DFT results

Crystal; Symmetry; System; Theory; EA [eV]
orthorhombic LiSr2NH2; Pnma, no. 62; (001) surface, terminated by H (out of LiH), with Li (out of LiH) and Sr beneath, from the bulk band edges; HSE06; 2.11
Sr2C3; Fdd2; (100) surface, ending in SrC over C, from the bulk band edges; r2SCAN; 1.09
E-type Gd2Si2O7; Pnma, no. 62; (100) surface, terminated by 2 O, with Si beneath, from the bulk band edges; HSE06; 2.12
monoclinic BiTe2; C2/m, no. 12; (201) surface, Te-terminated, with Te and 2 Te beneath, from the bulk band edges; r²SCAN+rVV10; 4.86